First-principles data

* tetratantalum hafnium pentacarbide (Immm, no. 71), -1% uniaxial strain along [001]: GGA-PBEsol near-Fermi-level density of states (DOS, window half-width ≈ 0.2 eV) 0.263 states/eV per atom
* TiPt₂NiSi₄ (Pm, no. 6), -2% uniaxial strain along [010]: LDA near-Fermi-level density of states (DOS, window half-width ≈ 0.2 eV) 0.594 states/eV per atom
* NbZrTi2Si4 (Pmmm): WC near-Fermi-level density of states (DOS, window half-width ≈ 0.2 eV) 0.550 states/eV per atom
* CoAgAl (P3m1, no. 156): GGA-PBE near-Fermi-level density of states (DOS, window half-width ≈ 0.2 eV) 0.749 states/eV per atom, average vF 3.120 10⁵ m/s, spin polarization around the Fermi energy -46.88 %, maximum spin magnetic moment on a single atom 1.164 μ_B, isotropically averaged Drude plasma energy 5.069 eV, ab-plane unscreened plasma frequency 4.842 eV
* Pt2Si (I4/mmm), +0.8% biaxial strain in the (110) plane: RPBE near-Fermi-level density of states (DOS, window half-width ≈ 0.2 eV) 0.254 states/eV per atom, average vF 10.48 10⁵ m/s
* CsTlBr3 (Pm-3m), +3% uniaxial strain along [110], other dimensions held: GGA-PBE near-Fermi-level density of states (DOS, window half-width ≈ 0.2 eV) 0.251 states/eV per atom, total energy per atom referenced to zero strain 2.602 meV/atom, uniaxial normal stress (compression negative) 0.708 GPa
* LiCdSn (P6₃/mmc, no. 194): PBE+rVV10L (remark: doubtful) near-Fermi-level density of states (DOS, window half-width ≈ 0.2 eV) 0.382 states/eV per atom
* CuRu₃Al₂ (P3̄m1, no. 164), on the lattice of NbRu3Al2: r²SCAN near-Fermi-level density of states (DOS, window half-width ≈ 0.2 eV) 1.178 states/eV per atom